Computed values

PET-OMat-S+D3(BJ) (machine-learned potential) gives vanadium(V) oxide arsenate [Pmn2<sub>1</sub>] ((001) in-plane biaxial strain of -2.25%, no out-of-plane cell relaxation) a strain-induced change in total energy of 5.166 meV per atom and a mean biaxial stress (tension positive) of -2.916 GPa.
PBE+D2 predicts that magnesium zinc oxide (Mg<sub>2</sub>Zn<sub>5</sub>O<sub>7</sub>) [R3m] has a computed lowest direct bandgap of 1.110 eV.
PBE predicts that ruthenium nickel germanide (RuNiGe<sub>2</sub>) [P2<sub>1</sub>/m] ((001) plane strained biaxially by -2.4%) has a DOS within ~0.2 eV of E<sub>F</sub> of 0.380 states/eV per atom.
PBEsol predicts that spinel In<sub>2</sub>MnO<sub>4</sub> has a magnetization M of 0.00 μ_B/atom.
rev-vdW-DF2 gives tin monocarbide [Imm2] an atomic volume of 17.9 Å³/atom.
PBEsol predicts that Zn<sub>7</sub>MgS<sub>6</sub>Se<sub>2</sub> [P3m1] has an atomic volume of 20.4 Å³/atom.
PBE predicts that CeNO<sub>4</sub> [Cmcm] (-3% [100] uniaxial strain) has a magnetization M of 0.17 μ_B/atom.
GLLB-SC gives InGa5N6 [Cm] (+3% uniaxial strain along [001]) a directionally averaged hole effective mass (harmonic mean) of 0.443 m_e.
PBE+D3(BJ) predicts that ordered Ga<sub>0.5</sub>Al<sub>0.5</sub>N [R3m] has a lowest zone-centre optic mode frequency (negative when imaginary) of 182.1 1/cm.
PBE gives calcium gallium tin hydride (CaGaSnH) [P3m1] a lowest zone-centre optic mode frequency (negative when imaginary) of 118.1 1/cm.
PBEsol gives TiCo2Ni [P4/mmm] a length of lattice vector a of 3.549 angstrom, a c lattice constant of 3.539 angstrom, a crystal density of 8.363 g/cm3, an avg. NN distance r<sub>NN</sub> of 2.506 angstrom, a shortest Co–X distance (X in the first shell) of 2.506 angstrom and a largest Co–ligand distance in the first coordination shell of 2.509 angstrom.
PBEsol predicts that Y2Mn2O7 [Fd-3m] (+1.5% biaxial strain in the (001) plane, other dimensions held) has an electron band mass of 1.08 m_e.
PBEsol predicts that magnesium copper oxide (Mg<sub>3</sub>Cu<sub>5</sub>O<sub>8</sub>) [Pm] has a magnetization M of 0.14 μ_B/atom.
HSE06@PBE gives lithium niobium oxide (Li<sub>7</sub>NbO<sub>6</sub>) [R3] ((0001) in-plane biaxial strain of +2%, no out-of-plane cell relaxation) a computed E<sub>gap</sub> of 5.76 eV.
PBE0@PBE gives high tridymite (silicon(IV) oxide) ((0001) plane strained biaxially by +2.4%) a computed E<sub>gap</sub> of 7.73 eV. In experiments on unstrained SiO2 (quartz, P3121), the band gap is 9.0 eV (approximate).
revPBE predicts that lithium copper aluminum nitride (Li<sub>2</sub>CuAlN<sub>2</sub>) [Pmn2<sub>1</sub>] has a computed E<sub>gap</sub> of 0.00 eV.
MACE-MPA-0 (machine-learned potential) predicts that Sr7CaTi8O24 [Pm-3m] has an atomic volume of 12.2 Å³/atom.
PBE predicts that InGa3AlSb5 [R3m] has an arithmetic mean of the Voigt and Reuss shear moduli of 25.28 GPa, an aggregate Young's modulus Y (VRH) of 63.50 GPa, a C<sub>11</sub> of 79.93 GPa, a C<sub>12</sub> of 26.98 GPa, a C<sub>13</sub> of 22.41 GPa and a C<sub>33</sub> of 87.10 GPa.
PBE gives a sheet of Sn2SSe (remark: doubtful) an E<sub>vac</sub> − E<sub>VBM</sub> of 4.56 eV.
LDA gives gallium scandium oxide (GaScO<sub>3</sub>) [C2/m] a formation energy from the elements of -2.96 eV/atom.
PBE gives cubic BaTiO3 [Pm-3m] (-2% biaxial strain in the (001) plane) a crystal density of 6.051 g/cm3, an avg. NN distance r<sub>NN</sub> of 2.154 angstrom, a shortest Ba–X distance (X in the first shell) of 2.795 angstrom, a largest Ba–ligand distance in the first coordination shell of 2.846 angstrom and a strain perpendicular to the (001) plane of 1.566 %. Experimentally, unstrained BaTiO3 (cubic, Pm-3m) has a density of 6.02 g/cm³.
PBE predicts that CoNi<sub>2</sub>Cu<sub>2</sub> intermetallic [I4/mmm] (remark: doubtful: it includes the strain energy of another functional's geometry) has a formation energy from the elements of 0.11 eV/atom.
GW (G0W0 from PBE) gives TiPBr [P3m1] (-0.5% biaxial strain in the (0001) plane) a computed E<sub>gap</sub> of 1.60 eV.
MACE-MPA-0+D3(BJ) (machine-learned potential) predicts that Cs2RbI3 [I4/mmm] (+3% uniaxial strain along [001], other dimensions held) (remark: without LO-TO splitting) has a top zone-centre optical mode of 80 1/cm.